We ran HSE06 on an interstitial Ar atom in MgZn3Se4 (P-43m) (ordered alloy) (remark: the carriers may be the host's own; a lower state may be missing; a further charge may be stable; this method missed its lab check) and found that its lowest stable charge is 0.00 e. When an interstitial Co atom in ferroelectric orthorhombic HfO2 is calculated with r²SCAN with HSE06 band edges (remark: a lower state may be missing; a further charge may be stable), the lowest stable charge is -3 e. When an interstitial B atom in InAlP2 (P-4m2) is calculated with r²SCAN with HSE06 band edges (remark: a charge may not be stable; a lower state may be missing; a further charge may be stable), the lowest stable charge is -2 e. When F on the As site in GaAs is calculated with DD-RSH-CAM (remark: a charge may not be stable), the lowest stable charge is -1 e. When interstitial Si in GaAlSb2 (P-4m2) (an ordered alloy) is calculated with HSE06 (remark: a lower state may be missing; a charge may not be stable; this method missed its lab check), the lowest stable charge is -1 e. When an interstitial As atom in zircon (ZrSiO4) is calculated with DD-RSH-CAM (remark: a lower state may be missing; a charge may not be stable; the carriers may be the host's own; this method missed its lab check), the lowest stable charge is -4 e. We ran r²SCAN with HSE06 band edges on interstitial Au in HfZrO4 (P21) (an ordered alloy) (remark: a lower state may be missing; the carriers may be the host's own; a further charge may be stable) and found that its lowest stable charge is -1 e.